[r2SCAN+rVV10] NaCuO (space group I4/mmm): frequency of the lowest Γ-point optical mode = 74 cm-1, maximum phonon frequency ω_max at Γ (with NAC) = 652 cm-1, frequency of the softest polar mode = 155 cm-1, birefringence in the static limit = 0.38
[r2SCAN+rVV10] monoclinic KGe₅As₅P₂ (space group P2₁/c): frequency of the lowest Γ-point optical mode = 6 cm-1, maximum phonon frequency ω_max at Γ (with NAC) = 370 cm-1
[r2SCAN+rVV10] tetragonal TlSe (space group I4/mcm): frequency of the lowest Γ-point optical mode = 20 cm-1, maximum phonon frequency ω_max at Γ (with NAC) = 197 cm-1
[r2SCAN+rVV10] rhombohedral NaAsF₆ (space group R3̄): frequency of the lowest Γ-point optical mode = 101 cm-1, maximum phonon frequency ω_max at Γ (with NAC) = 751 cm-1
[r2SCAN+rVV10] thortveitite-type Mg₂P₂O₇: frequency of the lowest Γ-point optical mode = 65 cm-1, maximum phonon frequency ω_max at Γ (with NAC) = 1249 cm-1
[r2SCAN+rVV10] orthorhombic BaCuScTe₃ (space group Cmcm): frequency of the lowest Γ-point optical mode = 45 cm-1, maximum phonon frequency ω_max at Γ (with NAC) = 229 cm-1
[r2SCAN+rVV10] tetragonal Tl₂CdSnSe₄ (space group I4̄2m): frequency of the lowest Γ-point optical mode = 25 cm-1, maximum vibrational wavenumber = 249 cm-1
[PBEsol] Li2MoOsAl4 (space group P4/mmm): frequency of the lowest Γ-point optical mode = 140 cm-1, highest Γ-point phonon frequency without LO–TO splitting = 462 cm-1, RMS phonon frequency = 298 cm-1
[r2SCAN+rVV10] triclinic Bi₈GaB₂₃S₄₈ (space group P1): frequency of the lowest Γ-point optical mode = 10 cm-1, maximum phonon frequency ω_max at Γ (with NAC) = 984 cm-1
[r2SCAN+rVV10] orthorhombic SbTeI (space group Pnma): frequency of the lowest Γ-point optical mode = 21 cm-1, maximum phonon frequency ω_max at Γ (with NAC) = 177 cm-1
[r2SCAN+rVV10] monoclinic K₃LiAu₂P₂ (space group C2/m): frequency of the lowest Γ-point optical mode = 48 cm-1, maximum phonon frequency ω_max at Γ (with NAC) = 528 cm-1
[r2SCAN+rVV10] RbMgAlF6 (space group Imma): frequency of the lowest Γ-point optical mode = 31 cm-1, maximum phonon frequency ω_max at Γ (with NAC) = 723 cm-1
[r2SCAN+rVV10] rhombohedral Sn₃Se₂Br₂ (space group R3̄m): frequency of the lowest Γ-point optical mode = 8 cm-1, maximum phonon frequency ω_max at Γ (with NAC) = 169 cm-1, average frequency ω_avg of the polar lattice vibrations = 8 cm-1
[r2SCAN+D4] trigonal LiCd₂Br₂Cl₃ (space group P3m1): frequency of the lowest Γ-point optical mode = 17 cm-1, maximum phonon frequency ω_max at Γ (with NAC) = 453 cm-1, smallest eigenvalue of the total (electronic + ionic) static dielectric tensor = 6.74
[r2SCAN+rVV10] stannite Cu2HgGeS4 (space group I-42m): frequency of the lowest Γ-point optical mode = 42 cm-1, maximum phonon frequency ω_max at Γ (with NAC) = 388 cm-1
[r2SCAN+D4] orthorhombic MoTe₂O₇ (space group Pmn2₁): frequency of the lowest Γ-point optical mode = 32 cm-1, maximum phonon frequency ω_max at Γ (with NAC) = 946 cm-1, smallest eigenvalue of the total (electronic + ionic) static dielectric tensor = 15.81